GGA-PBEsol gives Ti2SiGeO8 [I-4m2] (with the lattice vectors of Zr2SiGeO8) a threshold energy for strong absorption (10 per micrometer) of 2.547 eV, a reflectivity at 589 nm of 24.77 %, a real refractive index (589 nm) of 2.982, an extinction coefficient κ (λ = 589 nm) of 0.002, a real refractive index (193 nm) of 1.308 and an extinction coefficient κ (λ = 193 nm) of 1.605.
GGA-PBEsol predicts that ZrGeO4 [C2/m] has a threshold energy for strong absorption (10 per micrometer) of 4.505 eV, a reflectivity at 589 nm of 12.95 %, a real refractive index (589 nm) of 2.124, an extinction coefficient κ (λ = 589 nm) of 0.000, a real refractive index (193 nm) of 2.229 and an extinction coefficient κ (λ = 193 nm) of 1.062.
MVS predicts that KBiHf2O6 (potassium bismuth hafnium oxide) [R3] has a threshold energy for strong absorption (10 per micrometer) of 4.736 eV, a reflectivity at 589 nm of 13.03 %, a real refractive index (589 nm) of 2.130, an extinction coefficient κ (λ = 589 nm) of 0.000, a real refractive index (193 nm) of 2.644 and an extinction coefficient κ (λ = 193 nm) of 1.098.
TPSSh gives ordered ZnSe0.125Te0.875 [Pmm2] (under +2.4% shear between [100] and [001]) a threshold energy for strong absorption (10 per micrometer) of 3.051 eV, a reflectivity at 589 nm of 25.54 %, a real refractive index (589 nm) of 3.042 and a real refractive index (193 nm) of 1.820.
LAK gives HgMgGe2P4 [I-4] (uniaxially strained by -2.4% along [001]) a threshold energy for strong absorption (10 per micrometer) of 2.465 eV, a reflectivity at 589 nm of 32.89 %, a real refractive index (589 nm) of 3.684, an extinction coefficient κ (λ = 589 nm) of 0.136, a real refractive index (193 nm) of 1.758 and an extinction coefficient κ (λ = 193 nm) of 2.399.
GGA-PBEsol predicts that InGaB2As4 [Cm] (at 2.5 GPa) has a threshold energy for strong absorption (10 per micrometer) of 1.962 eV, a reflectivity at 589 nm of 40.57 %, a real refractive index (589 nm) of 4.427, an extinction coefficient κ (λ = 589 nm) of 0.587, a real refractive index (193 nm) of 1.330 and an extinction coefficient κ (λ = 193 nm) of 2.823.
r2SCAN0 gives MgAg2SiO4 [I-4] a threshold energy for strong absorption (10 per micrometer) of 6.067 eV, a reflectivity at 589 nm of 7.692 %, a real refractive index (589 nm) of 1.768, an extinction coefficient κ (λ = 589 nm) of 0.000, a real refractive index (193 nm) of 2.011 and an extinction coefficient κ (λ = 193 nm) of 0.178.
evGW0@r2SCAN gives AuCl3 (gold chloride) [P21/c] (biaxially strained by +2.25% in the (001) plane) a threshold energy for strong absorption (10 per micrometer) of 3.969 eV, a reflectivity at 589 nm of 12.27 %, a real refractive index (589 nm) of 2.078, an extinction coefficient κ (λ = 589 nm) of 0.000, a real refractive index (193 nm) of 2.353 and an extinction coefficient κ (λ = 193 nm) of 1.488.